We ran r²SCAN, from the Fermi surface on cubic V3Re (space group Fm-3m) and found that its average Drude plasma frequency is 7.11 eV.